DFT results

monoclinic Ce$_{2}$MgN$_{2}$Se$_{2}$ [C2/m] / r2SCAN shifted to the HSE06 gap / calculated onset–gap separation (E$_{onset}$ − E$_{gap}$) 0.17 eV / direct absorption onset at α = 10 μm⁻¹ 2.20 eV / direct absorption coefficient at 589 nm 7.2 per μm / ideal solar conversion efficiency of a 0.5 micron thick PV cell without phonon-assisted absorption 24.8 %
triclinic Sr$_{2}$CoIrO$_{6}$ [P$\bar{1}$] / r2SCAN+U shifted to the HSE06 gap / calculated onset–gap separation (E$_{onset}$ − E$_{gap}$) 0.16 eV / direct absorption onset at α = 10 μm⁻¹ 1.59 eV / direct absorption coefficient at 589 nm 34 per μm / ideal solar conversion efficiency of a 0.5 micron thick PV cell without phonon-assisted absorption 28.3 %